At the r²SCAN+rVV10 level, the reaction O-H* + AlMe3 → O-AlMe2* + CH4 (first ligand exchange) on hydroxylated hexagonal La2O3(0001), with 10.0 OH per nm² (1.20 nm² cell) shows a zero-point energy correction to the activation energy from the adsorbed state of -0.05 eV, a ZPE correction to the transition state energy, referenced to the separated reactants of 0.02 eV and a ZPE contribution to the adsorption energy of the precursor state before reaction of 0.07 eV.
At the r²SCAN molecular dynamics level, the recoil ejection of HfF4 from the surface of amorphous HfO2 with fluorine, reconstructed (kick along the outward normal to the entire HfF4 group with the ligands it shares with neighbours, 2 Hf–O and 3 F–Hf surface bonds, Hf 1.90 Å beneath the top atom, cell area 1.19 nm², 0 K) (remark: not checked against measurements; a learned potential made the glass) shows an estimated kinetic energy of outward center-of-mass motion of escaped HfF4 for a recoil of 18.44 eV of 7.01 eV.
According to r²SCAN molecular dynamics, the recoil ejection of AlF from the surface of (111)-oriented aluminum with 7.3 × 10¹⁴ fluorine atoms/cm² added to its bare surface (recoil: 9.413 eV to whole AlF, direction: outward normal, Al-F bonds to surface: 3, depth of group's Al below highest atom: 1.58 Å, cell: 0.83 nm², temperature: 0 K, one trajectory) has an increase in potential energy at t = 8.52 fs of 1.70 eV, an increase in potential energy at t = 19.58 fs of 4.43 eV, an increase in potential energy at t = 32.18 fs of 6.18 eV, an increase in potential energy at t = 53.89 fs of 4.77 eV, an increase in potential energy at t = 78.13 fs of 6.33 eV and an increase in potential energy at t = 104.22 fs of 5.27 eV.
At the harmonic transition-state theory on rev-vdW-DF2 level, CHCNH2(a) → CHCNH(a) + H(a) on CoSi2(110)-Co/Si (remark: this method missed its lab check on barriers) shows a log10(kf/s⁻¹) at 200 °C of -0.4, a log10(kf/s⁻¹) at 300 °C of 1.8, a log10(kf/s⁻¹) at 400 °C of 3.4, a log10(k_rev/s⁻¹) at 300 °C, per site at unit coverages of 5.0 and a log10 of the probability of reaction per surface impingement from the gas at 300 °C of 0.0.